According to DFT (r2SCAN), TaBiO5 [No. 15] has an avg. NN distance at the Ta site (4 neighbors) of 1.848 Å.